Simulation summary

KNa2CuGe4 (potassium sodium copper germanide) [No. 59] / GGA-PBE / density ρ: 3.59 g/cc / E_coh: 2.86 eV/atom
NaMg2InTe4 (sodium magnesium indium telluride) [No. 121] / DD-r2SCANH with spin-orbit coupling / DD-r2SCANH minimum direct gap minus fundamental gap: 0.00 eV
EuGaAlS4 (europium gallium aluminum sulfide) [No. 40] / r2SCAN meta-GGA / density ρ: 3.86 g/cc / E_compound − E_competing phases: 2 meV/atom / E_coh: 4.41 eV/atom
double perovskite Gd2ZnTiO6 / GGA-PBE / largest local moment: 6.79 Bohr magnetons / Js: 0.00 T / energetic preference for ferromagnetism over the lowest-lying alternative ordering: -3 meV per magnetic atom
Ca2 O7 S2 [No. 2] / r2SCANh / average volume per atom: 12.6 Å³/atom
As1 La1 Li1 Sb1 [No. 129] / GGA-PBE / formation energy: -1.01 eV/atom
Li-Pt-Zn compound LiPt2Zn [No. 139] / r2SCAN+rVV10 / bulk modulus B0: 156 GPa
C2 Co1 K2 O6 [No. 2] / r2SCAN+rVV10 / bulk modulus B0: 71 GPa